Calculated properties

DFT-LDA run on monoclinic RuCoPd2Si8 (space group P2/m, no. 10), neutral cobalt-on-palladium antisite (site 1 of 2), 24-atom cell, from the pure elements finished: energy of formation = -0.39 eV
GGA-PBEsol run on trigonal BaSr2Ti3O9 (space group P-3m1, no. 164), neutral titanium vacancy (site 1 of 2), 30-atom cell, from the pure elements finished: energy of formation = 15.34 eV